Simulation summary

- shorted FeCAP made of (001)-oriented Pca21 Hf0.5Zr0.5O2 and (111)-oriented, titanium-terminated TiN electrodes, 8 cation planes thick, ordered alloy, rock-salt TiN strained to fit the film, abrupt single-domain model, polarization counted from cubic fluorite, with Al in place of the metal of the electrode's first plane at its top interface, polarized away from the top interface, at the interface that the polarization points away from: r2SCAN+rVV10 (remark: not checked against measurements; the film became distorted at an interface) areal density of contacts from the film's Hf to the electrode's Al 8.8 per nm², shortest length of contacts from the film's Hf to the electrode's Al 2.98 Å, mean length of contacts from the film's Hf to the electrode's Al 3.17 Å